- interstitial O atom in the vicinity of the a-SiO2/a-InGaZnO4 interface, 3.7 Å into the amorphous InGaZnO4 from interface 1, bonded to 1 O at charge +2, bonded to 2 Ga + 1 In at charge -2: HSE06 (remark: one site in one model; its depth differs with its charge; this method missed its lab check) isotropic 17O hyperfine splitting constant of the atom bearing the most spin density, in the +2 charge state -42.6 MHz